Computed values

- Rh (Fm-3m), cleavage through a sheet of Ir on Rh sites in the (111) plane, 4.0 Ir per nm² or 1 per 4 primitive cells of the plane, neutral cell, cut between atomic planes 2.19 Å apart, with Ir in the crystal before cleaving: DFT (r2SCAN) (remark: estimated from the stress that remains) expansion normal to the sheet 0.00 Å